Computed values

Q: What does transition-state theory on r2SCAN+rVV10 (no better than guessing on published processes) give for the initial uptake of Si3H8 with no inhibitor on bare (100)-oriented Ge substrate with p(2×2)-ordered buckled dimers vs. an a-SiO$_2$ substrate with 4.1 surface OH groups/nm² (gas-phase precursor at a pressure of 10 Pa) (remark: this method missed its lab check on sticking probabilities; first steps on ideal surfaces, not a film's selectivity; one patch of a glass that a learned potential made; the limits are for a further step that takes 1 s or no time; the slab has a lower form; this approach missed its lab check on selectivity)?
A: The lower limit of log₁₀[r$_{uptake}$(bare Ge)/r$_{uptake}$(SiO$_2$)] at 500 °C is 6.9, the lower limit of log₁₀[r$_{uptake}$(bare Ge)/r$_{uptake}$(SiO$_2$)] at 600 °C is 4.8, the upper limit at 500 °C of log10(uptake rate on bare Ge / uptake rate on SiO$_2$) is 8.1 and the upper limit at 600 °C of log10(uptake rate on bare Ge / uptake rate on SiO$_2$) is 7.2.